Crystal	Symmetry	Case	Theory	Remark	Conduction-band effective mass [m_e]
Sn2Ge6Se5Te3	Pm	-	LDA	doubtful	0.28
Ga$_3$ScO$_6$	R3, no. 146	using the Ga$_3$AlO$_6$ cell parameters	r2SCAN	-	0.37
SnGe2Si3N8	C2/m	-	LDA	-	0.34
ordered AlTe$_{0.25}$Se$_{0.5}$S$_{0.25}$	P3m1, no. 156	using the Ga$_4$TeSe$_2$S cell parameters	PBE+D3(BJ)	-	0.63